Simulation summary

We ran r²SCAN+U shifted to the HSE06 gap on 2H delafossite cuprous chromite and found that its threshold energy for direct absorption of 1 per micrometer is 3.73 eV, its calculated absorption onset energy minus bandgap is 0.37 eV, its threshold energy for direct absorption of 10 per micrometer is 3.93 eV, its α<sub>direct</sub> at λ = 589 nm is 0.00 per μm and its ideal solar cell efficiency for a 0.5 μm thick absorber with direct absorption only is 0.6 %.
We ran r²SCAN shifted to the HSE06 gap on hexagonal Ac(OH)<sub>3</sub> (P6<sub>3</sub>/m, hexagonal) and found that its threshold energy for direct absorption of 1 per micrometer is 5.11 eV, its calculated absorption onset energy minus bandgap is 0.05 eV, its threshold energy for direct absorption of 10 per micrometer is 6.60 eV, its α<sub>direct</sub> at λ = 589 nm is 0.00 per μm and its ideal solar cell efficiency for a 0.5 μm thick absorber with direct absorption only is 0.0 %.
When MnN2Cl2 (C2/m) is calculated with r²SCAN+rVV10 shifted to the HSE06 gap, the threshold energy for direct absorption of 1 per micrometer is 5.26 eV, the calculated absorption onset energy minus bandgap is 0.04 eV, the threshold energy for direct absorption of 10 per micrometer is 6.81 eV, the α<sub>direct</sub> at λ = 589 nm is 0.00 per μm and the ideal solar cell efficiency for a 0.5 μm thick absorber with direct absorption only is 0.0 %.
We ran r²SCAN+rVV10 shifted to the HSE06 gap on triclinic C<sub>17</sub>H<sub>12</sub>FNO (P-1, triclinic) and found that its threshold energy for direct absorption of 1 per micrometer is 3.52 eV, its calculated absorption onset energy minus bandgap is 0.01 eV, its threshold energy for direct absorption of 10 per micrometer is 3.57 eV, its α<sub>direct</sub> at λ = 589 nm is 0.00 per μm and its ideal solar cell efficiency for a 0.5 μm thick absorber with direct absorption only is 1.2 %.
When monoclinic ZnAl<sub>2</sub>VO<sub>6</sub> (C2/c, monoclinic) is calculated with r²SCAN+U shifted to the HSE06 gap, the threshold energy for direct absorption of 1 per micrometer is 2.94 eV, the calculated absorption onset energy minus bandgap is 0.02 eV, the threshold energy for direct absorption of 10 per micrometer is 4.92 eV, the α<sub>direct</sub> at λ = 589 nm is 0.00 per μm and the ideal solar cell efficiency for a 0.5 μm thick absorber with direct absorption only is 4.2 %.
When monoclinic C<sub>8</sub>H<sub>8</sub>O (P2<sub>1</sub>/c, monoclinic) is calculated with r²SCAN+rVV10 shifted to the HSE06 gap, the threshold energy for direct absorption of 1 per micrometer is 4.45 eV, the calculated absorption onset energy minus bandgap is 0.14 eV, the threshold energy for direct absorption of 10 per micrometer is 4.85 eV, the α<sub>direct</sub> at λ = 589 nm is 0.00 per μm and the ideal solar cell efficiency for a 0.5 μm thick absorber with direct absorption only is 0.0 %.
When rhombohedral NaCeIn<sub>2</sub>Br<sub>6</sub> (R3, rhombohedral) is calculated with r²SCAN+U shifted to the HSE06 gap, the threshold energy for direct absorption of 1 per micrometer is 4.75 eV, the calculated absorption onset energy minus bandgap is 0.60 eV, the threshold energy for direct absorption of 10 per micrometer is 5.94 eV, the α<sub>direct</sub> at λ = 589 nm is 0.00 per μm and the ideal solar cell efficiency for a 0.5 μm thick absorber with direct absorption only is 0.0 %.
When monoclinic C<sub>10</sub>H<sub>12</sub>MnN<sub>2</sub>O<sub>6</sub> (C2/c, monoclinic) is calculated with r²SCAN+rVV10 shifted to the HSE06 gap, the threshold energy for direct absorption of 1 per micrometer is 5.08 eV, the calculated absorption onset energy minus bandgap is 0.08 eV, the threshold energy for direct absorption of 10 per micrometer is 6.73 eV, the α<sub>direct</sub> at λ = 589 nm is 0.00 per μm and the ideal solar cell efficiency for a 0.5 μm thick absorber with direct absorption only is 0.0 %.